Q: What does DD-RSH-CAM give for magnesium substituting for titanium in tetragonal perovskite BaTiO3 (remark: the perfect host is probably unstable at 0 K)?
A: The shortest Mg–O bond length, q = +1 is 1.92 angstrom, the magnitude of the Mg displacement from its lattice site for defect charge +1 is 0.54 angstrom, the shortest Mg–O bond length, q = -1 is 2.09 angstrom, the magnitude of the Mg displacement from its lattice site for defect charge -1 is 0.21 angstrom, the shortest Mg–O bond length, q = -2 is 2.10 angstrom and the magnitude of the Mg displacement from its lattice site for defect charge -2 is 0.06 angstrom.

Q: What does DD-RSH-CAM give for interstitial Mg in ZnInGaO4 (R3m)?
A: The shortest Mg–O bond length, q = +2 is 2.01 angstrom.

Task: estimate the r²SCAN result for magnesium substituting for yttrium in Y3Al5O12 garnet.
Answer: shortest Mg–O bond length, q = +1 2.15 angstrom, magnitude of the Mg displacement from its lattice site for defect charge +1 0.39 angstrom, shortest Mg–O bond length, q = 0 2.08 angstrom and magnitude of the Mg displacement from its lattice site for defect charge 0 0.47 angstrom

Q: What does HSE give for magnesium substituting for lithium in LiNbO3-type LiTaO3?
A: The shortest Mg–O bond length, q = +1 is 2.04 angstrom, the magnitude of the Mg displacement from its lattice site for defect charge +1 is 0.08 angstrom, the shortest Mg–O bond length, q = 0 is 2.03 angstrom and the magnitude of the Mg displacement from its lattice site for defect charge 0 is 0.09 angstrom.